Calculated properties

At the r2SCAN meta-GGA level, Pr4Ni25 [R-3m, #166] shows a shear modulus of 64 GPa and a Young's modulus of 168 GPa.
According to r2SCAN meta-GGA, BaCu4Se3 [Cmcm, #63] has a shear modulus of 20 GPa and a Young's modulus of 55 GPa.
At the r²SCAN+D4 level, Bi6MoO9Cl6 [C2/m] shows a shear modulus of 30 GPa and a Young's modulus of 76 GPa.
According to r2SCAN meta-GGA, InTaO3 [Fd-3m, #227] has a shear modulus of 83 GPa and a Young's modulus of 209 GPa.